First-principles data

r2SCAN meta-GGA run on Y2CoZn16 [R3m, #160] finished: formation energy from the elements = -0.25 eV per atom
r²SCAN+rVV10 run on C9H11NOS [P-1, #2] finished: formation energy from the elements = -0.14 eV per atom
r2SCAN meta-GGA run on Y2Ni4Ga3Ge [P-4m2] finished: formation energy from the elements = -0.62 eV per atom
r2SCAN meta-GGA run on CaAg4Al2 [I4/mmm, #139] finished: formation energy from the elements = -0.22 eV per atom
r2SCAN meta-GGA run on Pt2AuIn [P4/mmm, #123] finished: formation energy from the elements = -0.38 eV per atom
r2SCAN meta-GGA run on Ni3Te2Se4 [C2/m, #12] finished: formation energy from the elements = -0.27 eV per atom
r²SCAN+U run on CoTcF6 [R-3, #148] finished: formation energy from the elements = -2.45 eV per atom
r2SCAN meta-GGA run on SrAg6Au6 [Immm, #71] finished: formation energy from the elements = -0.21 eV per atom
r2SCAN meta-GGA run on WNi5Pt6 [Immm] finished: formation energy from the elements = -0.19 eV per atom
r2SCAN meta-GGA run on FePt3O8 [P63mc, #186] finished: formation energy from the elements = -0.73 eV per atom
r²SCAN+rVV10 run on CaLa3Se4 [Cmmm, #65] finished: formation energy from the elements = -2.26 eV per atom
r2SCAN meta-GGA run on SrMgPd2Zn [I-4m2] finished: formation energy from the elements = -0.58 eV per atom
r2SCAN meta-GGA run on ScZr6Zn2 [C2/m, #12] finished: formation energy from the elements = -0.10 eV per atom
r2SCAN meta-GGA run on Sr2MnPt3Sb4 [P-4m2, #115] finished: formation energy from the elements = -0.81 eV per atom
r2SCAN meta-GGA run on La2Ni3AuGa4 [P-4m2, #115] finished: formation energy from the elements = -0.59 eV per atom
r2SCAN meta-GGA run on V5Ni4P4 [I4/m, #87] finished: formation energy from the elements = -0.81 eV per atom
r²SCAN+rVV10 run on Tl2BaSnTe4 [I-42m] finished: formation energy from the elements = -0.77 eV per atom
r2SCAN meta-GGA run on BiNb4Se8 [Imm2, #44] finished: formation energy from the elements = -0.83 eV per atom
r²SCAN+rVV10 run on Sr2PbBiP [P21/m] finished: formation energy from the elements = -0.87 eV per atom
r2SCAN meta-GGA run on BaZn(TeO3)Cl2 [Pnma, #62] finished: formation energy from the elements = -1.94 eV per atom
r2SCAN meta-GGA run on Nb5Si3 [P63/mcm, #193] finished: formation energy from the elements = -0.63 eV per atom; vs expt.: Nb5Si3 (I4/mcm): formation enthalpy -485.3 kJ/mol (298 K)
r2SCAN meta-GGA run on MgPdAgAl [F-43m, #216] finished: formation energy from the elements = -0.50 eV per atom
r2SCAN meta-GGA run on PbZr(PO4)2 [C2/m, #12] finished: formation energy from the elements = -2.65 eV per atom
r2SCAN meta-GGA run on AgIr2S4 [Fd-3m, #227] finished: formation energy from the elements = -0.43 eV per atom